Formula; Symmetry; Case; Theory; Remark; Result
NiSi2; -; (311) film, about 15 Å thick, with Al for the outermost Si; BEEF-vdW; -; N(E) within ~0.2 eV of EF 0.330 states/eV per atom
Sc2NiGa; -; (110) thin film, about 9 Å thick (on the ordered crystal's own axes), with Co for the outermost Ni; HISS; -; N(E) within ~0.2 eV of EF 0.606 states/eV per atom
IrAl3; P4_2/mnm, No. 136; (1 0 0) surface plane, 9.8 Å film; DFT (PBEsol); -; N(E) within ~0.2 eV of EF 0.448 states/eV per atom
HfTi4MoN6; C2/m, No. 12; (1 1 0) surface plane, 8.6 Å film; SOGGA; -; N(E) within ~0.2 eV of EF 0.447 states/eV per atom
Zr6N2O; Pnnm; (001) surface, 9.7 Å film; DFT (PBEsol); -; N(E) within ~0.2 eV of EF 0.704 states/eV per atom
Hf3RhCu2; -; (110) thin film, about 9 Å thick ({110} on the underlying cubic axes); vdW-DF3-opt1; -; N(E) within ~0.2 eV of EF 0.898 states/eV per atom
Sr2Au3Ag; Cm, No. 8; (0 1 0) surface plane, 4.7 Å film; hybrid DFT (HSE06); -; N(E) within ~0.2 eV of EF 0.235 states/eV per atom
Ti4TaRu5; P4/mmm, No. 123; -; GAM; doubtful; N(E) within ~0.2 eV of EF 0.419 states/eV per atom
AuInBi; P6_3mc, No. 186; -; DFT (PBEsol); -; N(E) within ~0.2 eV of EF 0.461 states/eV per atom
ScMoC2; -; (11-20) thin film, about 8 Å thick (on the ordered crystal's own axes); DFT (PBEsol); -; N(E) within ~0.2 eV of EF 0.583 states/eV per atom
CoCu2; P-6m2; (11-20) surface, 3.7 Å film; DFT (r2SCAN); -; "N(E) within ~0.2 eV of EF 0.471 states/eV per atom; largest single-site spin moment (m_max) 2.083 Bohr magnetons"
Au5Cu; Amm2; (010) surface, 5.7 Å film; hybrid DFT (HSE06); -; N(E) within ~0.2 eV of EF 0.177 states/eV per atom
Y4CuIn; P21/m; (010) surface, 13.9 Å film; hybrid DFT (HSE06); -; N(E) within ~0.2 eV of EF 0.802 states/eV per atom
VMoSi; P-62m, No. 189; (10-10) surface plane, 5.7 Å film; r2SCAN+SOC; -; N(E) within ~0.2 eV of EF 0.820 states/eV per atom
NbSn2S4Se2; C2/m, No. 12; isolated sheet, 1 layer; r2SCAN+D3(BJ); -; N(E) within ~0.2 eV of EF 0.214 states/eV per atom
SrPd2Al; R-3m, No. 166; (10-10) surface plane, 10.0 Å film; optPBE-vdW; doubtful; N(E) within ~0.2 eV of EF 0.505 states/eV per atom
La2Rh2Zn; -; (001) thin film, about 12 Å thick (on the ordered crystal's own axes), with Pt for the outermost Rh; DFT (LDA); -; N(E) within ~0.2 eV of EF 0.754 states/eV per atom
ThPb3; -; (111) film, about 11 Å thick, with In for the outermost Pb; DFT (PBEsol); -; N(E) within ~0.2 eV of EF 0.750 states/eV per atom
epsilon-Ti2N; P4_2/mnm, No. 136; (1 1 0) surface plane, 10.4 Å film; BEEF-vdW; -; N(E) within ~0.2 eV of EF 0.823 states/eV per atom
LuCuCoP2; I-4m2, No. 119; -; DFT (PBEsol); -; "N(E) within ~0.2 eV of EF 0.298 states/eV per atom; Hill shear modulus 80.46 GPa; isotropic Young's modulus in the Voigt–Reuss–Hill (VRH) scheme 206.9 GPa; c11 262.1 GPa; c12 82.47 GPa; c13 125.3 GPa"
ScPd2AgGa2; P-3m1, No. 164; (10-10) surface plane, 7.6 Å film; hybrid DFT (HSE06); -; N(E) within ~0.2 eV of EF 0.473 states/eV per atom
W3Cr; Fm-3m, No. 225; (1 1 0) surface plane, 8.7 Å film; r2SCAN+rVV10; doubtful; N(E) within ~0.2 eV of EF 0.874 states/eV per atom
WMo2Cr; P4/mmm, No. 123; (1 1 0) surface plane, 8.7 Å film; r2SCAN+rVV10; -; N(E) within ~0.2 eV of EF 0.884 states/eV per atom
V4Rh; C2/m, No. 12; (0 0 1) surface plane, 15.7 Å film; HISS; -; N(E) within ~0.2 eV of EF 0.580 states/eV per atom
La5Pt2; C2/c, No. 15; (0 0 1) surface plane, 7.2 Å film; SG4; -; N(E) within ~0.2 eV of EF 1.225 states/eV per atom
Ru2CoNi2Al5; P4mm, No. 99; (1 1 0) surface plane, 8.3 Å film; DFT (PBEsol); -; N(E) within ~0.2 eV of EF 0.579 states/eV per atom
CaHg; -; (110) film, about 10 Å thick, with Cd for the outermost Hg; DFT (r2SCAN); -; N(E) within ~0.2 eV of EF 0.704 states/eV per atom
Sc6Rh5Ge; Immm, No. 71; (0 0 1) surface plane, 13.7 Å film; HSE03; -; N(E) within ~0.2 eV of EF 0.450 states/eV per atom
Pd3NiSe8; C2/m, No. 12; isolated sheet, 2 layers; r2SCAN-L; -; N(E) within ~0.2 eV of EF 0.440 states/eV per atom
FeCoSb4; P2/m, No. 10; (1 1 0) surface plane, 8.4 Å film; hybrid DFT (HSE06); -; "N(E) within ~0.2 eV of EF 0.076 states/eV per atom; spin polarization near the Fermi level 99.04 %; largest single-site spin moment (m_max) 2.652 Bohr magnetons"
RuPtP; -; (110) thin film, about 8 Å thick; DFT (r2SCAN); -; N(E) within ~0.2 eV of EF 0.487 states/eV per atom
RhPtPd4; -; (001) thin film, about 13 Å thick (on the ordered crystal's own axes), with Cu for the outermost Pd; DFT (PBEsol); -; "N(E) within ~0.2 eV of EF 1.888 states/eV per atom; spin polarization near the Fermi level -3.76 %; largest single-site spin moment (m_max) 0.769 Bohr magnetons"